DFT results

When an O atom (bonded to 2 In and 1 Ga; 3.45 Å from the defect) at an O vacancy (charge +2; the missing O was bonded to 3 In; nearest metals In at 2.2 Å, In at 2.3 Å, In at 2.6 Å, Ga at 3.3 Å and Zn at 3.7 Å) in reduced-density amorphous InGaZnO4 (ρ = 4.75 g cm⁻³) is calculated with r²SCAN (remark: not checked against measurements; a learned potential made the glass; includes a lasting rearrangement of the glass; without the cell's charged background, about 0.2 eV higher per unit of positive charge; with the core hole its sign may differ), the O 1s binding energy shift without final-state effects, relative to the O average in the defect-free film is -0.28 eV and the initial-state ΔBE(O 1s) vs. the same atom without the defect is 0.27 eV.